{"formula": "perovskite CrTmO₃", "xc": "GGA-PBE", "bulk modulus [GPa]": 195}
{"formula": "AgCl3", "sg": "R-3c", "xc": "GGA-PBE", "volume [Å³ per atom]": 26.0}
{"formula": "tetragonal BaLi₄Te₃", "sg": "P4/mmm, No. 123", "xc": "r²SCAN", "density [g/cm³]": 4.27, "energy above competing phases [meV/atom]": 31, "cohesive energy [eV/atom]": 3.29}
{"formula": "hexagonal VO", "sg": "P6̄m2, No. 187", "xc": "r²SCAN+U", "formation energy [eV per atom]": -2.07, "measured": "VO (Fm-3m): formation enthalpy -432 kJ/mol (298 K)"}
{"formula": "rhombohedral CrCo₂AsO₆", "sg": "R3, No. 146", "xc": "r²SCAN+U", "largest atomic moment [μB]": 2.57, "magnetisation [T]": 0.36, "lead of parallel spins over the best other order [meV per magnetic atom]": -22}
{"formula": "tavorite LiNiSO₄F", "xc": "r²SCAN+U", "volume [Å³ per atom]": 10.8}
{"formula": "orthorhombic VF₃", "sg": "Imma, No. 74", "xc": "r²SCAN+U+rVV10", "net magnetic moment [μB per atom]": 0.00}
{"formula": "cubic Os₄ScB₄", "sg": "F4̄3m, No. 216", "case": "NSP calculation", "xc": "GGA-PBE", "density [g/cm³]": 12.99, "cohesive energy [eV/atom]": 6.96, "states at Fermi level [per eV per atom]": 0.56}
{"formula": "monoclinic VP₂O₇", "sg": "P2₁/c, No. 14", "xc": "PBE+U", "density [g/cm³]": 3.40}
{"formula": "(H3O)SiH3F2", "sg": "P1", "xc": "r²SCAN+D3", "formation energy [eV per atom]": -1.07}
{"formula": "CoOsSbO6", "sg": "P42nm", "xc": "r²SCAN", "states at Fermi level [per eV per atom]": 0.526}
{"formula": "tetragonal Na₂B₃O", "sg": "I4/mmm, No. 139", "xc": "r²SCAN+rVV10", "formation energy [eV per atom]": -0.87}
{"formula": "HfCo2Si2", "sg": "I4/mmm", "case": "(112) surface, no spin", "xc": "r²SCAN", "work function [eV]": 4.69}
{"formula": "triclinic Hg₉O₆Br₂", "sg": "P1̄, No. 2", "xc": "r²SCAN+D4", "calculated band gap [eV]": 1.43}
{"formula": "orthorhombic V₃Nb₂Si₃", "sg": "Ibam, No. 72", "xc": "r²SCAN", "net magnetic moment [μB per atom]": 0.00}
{"formula": "MgAl2Te4", "sg": "I-4", "xc": "r²SCAN", "density [g/cm³]": 4.24, "cohesive energy [eV/atom]": 3.28}